Simulation summary

r2SCAN predicts that TaBaF7 [P21/m] (temperature: 300 K) has a cubic anharmonic force as a percentage of the harmonic force at classical thermal displacements of 16, a four-phonon scattering as a percentage of all scattering of heat-carrying phonons of 35 and a percentage contribution of tunneling to thermal conductivity of 40.

r²SCAN+U gives LiInMo3O8 [P3m1] (at 600 K) a cubic anharmonic force as a percentage of the harmonic force at classical thermal displacements of 18, a four-phonon scattering as a percentage of all scattering of heat-carrying phonons of 5 and a percentage contribution of tunneling to thermal conductivity of 6.

r2SCAN gives Mo2PrTlO8 [P4/nnc] (temperature: 300 K) a cubic anharmonic force as a percentage of the harmonic force at classical thermal displacements of 14, a four-phonon scattering as a percentage of all scattering of heat-carrying phonons of 17 and a percentage contribution of tunneling to thermal conductivity of 31.

r²SCAN+U predicts that Li2FeF5 [C2/c] (at 300 K) has a cubic anharmonic force as a percentage of the harmonic force at classical thermal displacements of 22, a four-phonon scattering as a percentage of all scattering of heat-carrying phonons of 19 and a percentage contribution of tunneling to thermal conductivity of 32.